formula	space group	system	theory	result
S2Se2SnZr	Pm, #6	ultrathin sheet, 1L	PBE+D3(BJ)	cleavage energy Ecl 0.37 J/m2
AlAs3GaIn	Imm2, #44	-	GGA-PBE	electron effective mass m* 0.04 m0
Pt2Au	C2/c	-	r²SCAN	calculated density 20.33 g/cm3; mean nearest-neighbour distance 2.798 Å; a-axis length 4.907 Å; lattice parameter b 8.515 Å; c lattice constant 4.849 Å; cell angle beta (conventional cell) 108.8 °
AlSScTe2	-	ultrathin sheet	GGA-PBEsol	electronic density of states near the Fermi level (within about 0.4 eV) 0.216 states/eV per atom